Simulation summary

With PET-OMAD-S (machine-learned potential), we obtain for Zr₃Ti₃Te₄ in Amm2, no. 38 (remark: doubtful: it includes the strain energy of another functional's geometry) a Zr₃Te₂–Ti₃Te₂ mixing energy (I4/mmm endmembers as reference) of 39.60 meV/atom.